1. an N vacancy near the interface of SiO2 on GaN(1-100), 6.2 Å into the GaN from interface 1, at a site bonded to 4 Ga: HSE (remark: one site in one model; this method missed its lab check) trap energy ET − Ev in GaN band-edge reference, vertical transition +1 → 0 3.57 eV, lattice relaxation energy following the vertical +1 → 0 transition 0.64 eV, trap energy ET − Ev in GaN band-edge reference, vertical transition 0 → +1 2.16 eV, lattice relaxation energy following the vertical 0 → +1 transition 0.77 eV, offset ΔQ of the potential energy minima in the configuration coordinate diagram, +1/0 3.2 amu^½ Å
2. an N vacancy near the interface of HfO2 on GaN(0001), 1.5 Å into the GaN from interface 1, the Ga face, (0001), of GaN against HfO2, at a site bonded to 4 Ga: HSE (remark: one site in one model; one charge is only metastable; not converged with the cell's size; this method missed its lab check; includes rebonding) trap energy ET − Ev in GaN band-edge reference, vertical transition -2 → -3 4.33 eV, lattice relaxation energy following the vertical -2 → -3 transition 0.58 eV, trap energy ET − Ev in GaN band-edge reference, vertical transition -3 → -2 2.88 eV, lattice relaxation energy following the vertical -3 → -2 transition 0.88 eV, offset ΔQ of the potential energy minima in the configuration coordinate diagram, -2/-3 11.2 amu^½ Å